Computed values

Within DFT-r2SCAN, CuSb2Y in #129 is found to have a bulk modulus of 76 GPa.